Simulation summary

an O vacancy in a stack of monoclinic HfO2(010) between W(110) electrodes with 5.6 more O per nm², 6.5 Å from the electrode's outer plane at interface 1, in the monoclinic HfO2, at a site bonded to 3 Hf, 9.4×10¹³ per cm² / LAK (remark: one site in one model; not checked against measurements) / defect formation energy at the electrode Fermi level, referenced to O2 molecules: 6.68 eV / reaction energy for O scavenging from this site by the electrode, interstitial incorporation in its interior (negative = exothermic): 7.33 eV / energy to move O from this site to the nearer interface (negative if favorable): 2.77 eV
OH-terminated amorphous SiO2 (4.1 OH nm⁻²), reaction O-[C3H9Si]* + AlCl3 → O-AlCl2* + [C3H9Si]Cl at a full inhibitor layer of (dimethylamino)trimethylsilane (bound by SiMe3(NMe2) + H* → SiC3H9* + C2H7N; 2.8 per nm²), supercell area 1.45 nm², p_gas = 10 Pa / transition-state theory on r2SCAN+rVV10 (remark: not checked against measurements; one patch of a glass that a learned potential made; the slab has a lower form; with estimated vibrations) / kB T² d ln k/dT for the reaction from the adsorbed state at 250 °C: 1.17 eV / log₁₀ of the Arrhenius prefactor for the surface reaction starting from the adsorbed state, in s⁻¹, at 250 °C: 12.7 / log10 of the first-order rate constant for reaction of the adsorbed species, in s⁻¹, at 250 °C: 1.4 / decadic logarithm of the reverse reaction rate constant, k in s⁻¹, at 250 °C: 6.0 / log10 of the reaction probability per impingement at T = 250 °C: -8.2
Al2O3 on As-terminated In0.5Ga0.5As(001), O atom (bonded to 2 Al at 1.71 to 1.76 Å with an angle of 150°; 2.1 Å into the amorphous Al2O3 from the interface) in a stack / PBEsol ΔSCF on HSE06 geometries (remark: atoms' shifts narrowly missed their lab check; one small model of the interface; the alloy is an ordered stand-in) / ΔEB(O 1s) referenced to the average line position inside the a-Al2O3 layer: -1.67 eV / O 1s BE shift due to initial-state effects, relative to the average BE inside the a-Al2O3 layer: -1.15 eV / final-state (relaxation) component of the O 1s chemical shift referenced to the mean peak position inside the amorphous Al2O3: -0.52 eV
half-monolayer (2×1) phase of O in triply coordinated sites on Mo(110), I atom (bonded to Hf, and to 3 Mo of the surface) of intact adsorbed HfI4, at a coverage of 0.89/nm² / PBEsol ΔSCF on r2SCAN+rVV10 geometries (remark: not checked against measurements) / I 3d5/2 core-electron binding energy shift (ΔCEBE) relative to I bound to Hf in an isolated HfI4 molecule once the adsorbate-free substrate's work function is added: -1.30 eV